Computed values

Task: estimate the GFN1-xTB (tight binding) result for B2AsP [P-4m2].
Answer: formation energy referenced to the F-43m phases of BP and BAs 14.91 meV/atom

Q: What does DFT-HSE06 give for B4AsP3 [P-43m] (remark: doubtful: it includes the strain energy of another functional's geometry)?
A: The formation energy referenced to the F-43m phases of BP and BAs is 12.32 meV/atom.